First-principles data

1. spinel Si$_3$N$_4$, neutral vacancy on the Si sublattice (4-fold site), Si-rich limit, 28-atom supercell: DFT (PBE) (remark: doubtful: the cell, or its vacuum, may be too small for this result) ΔE$_f$ 9.1 eV
2. Ge4SSe7 (C2), neutral S-on-Se antisite (site 3 of 4), 36-atom cell, from the pure elements: DFT (PBE) ΔE$_f$ -0.1 eV
3. MgMnS$_2$ (No. 6), neutral Cu in an interstitial position, 32-atom host supercell, chemical potentials taken from the elemental phases: DFT (LDA) (remark: doubtful: it includes the strain energy of another functional's geometry) ΔE$_f$ 0.9 eV
4. Ge3Si2C3 (P3m1), neutral O interstitial, 32-atom cell, from the pure elements: MACE-MPA-0 (machine-learned potential) ΔE$_f$ -2.3 eV